Crystal; Space group; Case; Functional; Remark; Result
ScSb3Se3Te3; Pm; -; DFT-HSE06; -; calculated minimum direct band gap 1.030 eV
wurtzite ZnS; P63mc; +2.25% shear strain between [1-100] and [0001]; DFT-HSE06; -; "average nearest-neighbor distance 2.346 Å; d_min(S–first shell) 2.345 Å; maximum first-shell S–neighbour separation r_max 2.354 Å"
Ga4Al2Sb3As3; P-4m2; -; PET-OMat-S (machine-learned potential); without LO-TO splitting; highest Γ-point phonon frequency 343 1/cm
AlGa3As2Sb2; R3m; -2% axial strain in the [1-100] direction; DFT-HSE06; -; calculated minimum direct band gap 0.173 eV